non-crystalline In–Ga–Zn oxide with [In]:[Ga]:[Zn] = 1:1:2 (defect-free, quenched sample 5) was studied in r2SCAN ΔSCF (remark: such values missed their lab check; a learned potential made the glass), where its change in the site-averaged binding-energy spacing ΔEB(O 1s − In 3d) on going from crystalline In₂O₃ to the sample equals 0.22 eV, its change in mean [BE(O 1s) − BE(Ga 2p)] vs. crystalline β-Ga₂O₃ equals -0.24 eV and its change in the site-averaged binding-energy spacing ΔEB(O 1s − Zn 2p) on going from crystalline ZnO to the sample equals -0.32 eV.
wurtzite AlN with Ca on 25% of the cation sites and Si on 25% of the cation sites (stress-free, one quasi-random Al24Ca12Si12N48 cell, single domain) was studied in DFT-r2SCAN (remark: the same calculation in r2SCAN+rVV10 missed its lab check; functionals disagree widely), where its piezo coefficient d33 equals 4.9 pm/V and its substrate-clamped piezoelectric response d33,f along c equals 2.78 pm/V.
H2S adsorbed on β-Si3N4(0001) with 6.0 Si-H and 6.0 NH per nm² (coverage 0.67 per nm², intact) was studied in RPA@PBEsol//r2SCAN+rVV10 (remark: not checked against measurements), where its energy of adsorption, negative when adsorption is favorable equals -0.19 eV.
Within r2SCAN+rVV10, the reaction Ge2H6 → GeH3* + GeH3* (opening one of the surface's Si-Ge bonds) on Si0.5Ge0.5(100)-(2×1), with one H on each dimer atom (1.22 nm² cell) (remark: not checked against measurements; one random arrangement of the alloy) is found to have an E(adsorbed products) − E(separated reactants) of 1.19 eV.
Within ωB97X-D3(BJ), gaseous SiH2(OEt)2⁺ (doublet, cation of: diethoxysilane) is found to have an angle subtended at Si by two O atoms of 102 deg.
Within scalar-relativistic r2SCAN, a neutral Ca atom interacting with a neutral As atom in vacuum (lowest electronic state found, the interaction energy over the bare nuclei's repulsion) (remark: not checked against measurements) is found to have a screening function of the repulsive pair potential at 1.1 Å of 0.00858, a screening function of the repulsive pair potential at 1.2 Å of 0.00611, a screening function of the repulsive pair potential at 1.3 Å of 0.00434, a screening function of the repulsive pair potential at 1.4 Å of 0.00310, a screening function of the repulsive pair potential at 1.5 Å of 0.00222 and a screening function of the repulsive pair potential at 1.6 Å of 0.00155.
SrTiO₃ (perovskite, 4 f.u. cell, 1 Ba in place of Sr) ((001) film at +2% biaxial strain, space group Pm, pseudocubic axes a ≤ b) was studied in DFT-PBEsol (remark: not checked against measurements; functionals give different space groups; for one orientation of the dopants; omits the quantum motion that keeps real SrTiO3 non-polar; includes local shifts around the defects), where its average Ti polar off-centering along a equals 0.132 Å, its average Ti polar off-centering along b equals 0.132 Å and its mean Ti polar displacement along the c axis equals 0.000 Å.
The initial uptake of HfCl4 after the inhibitor dichlorodimethylsilane (100 Pa; a layer with a one-molecule gap in each cell wherever it stays) on clean W(110) vs. amorphous SiO₂ with 4.1 OH/nm² (precursor at 10 Pa) was studied in transition-state theory on optB88-vdW//r2SCAN+rVV10 (no better than guessing on published processes) (remark: r2SCAN+rVV10 missed its lab check on sticking probabilities; first steps on ideal surfaces, not a film's selectivity; one patch of a glass that a learned potential made; the slab has a lower form; this approach missed its lab check on selectivity; uptake on W(110) may be too high), where its base-10 logarithm of the uptake rate on W(110) relative to SiO₂ at 150 °C equals 0.0, its base-10 logarithm of the uptake rate on W(110) relative to SiO₂ at 250 °C equals 0.0 and its base-10 logarithm of the uptake rate on W(110) relative to SiO₂ at 350 °C equals 2.0.